α-cristobalite SiO2(101) with 4.9 single silanols per nm², band of the bend of OH bonded to Si (3 modes per cell) at the reacting site after the step O-H* + Mo(NMe2)4 → O-Mo(NMe2)3* + HNMe2, 1.6 nm² cell
functional: rev-vdW-DF2
remark: not checked against measurements; the product may have lower forms
infrared band strength per cell for out-of-plane polarisation: 320 km/mol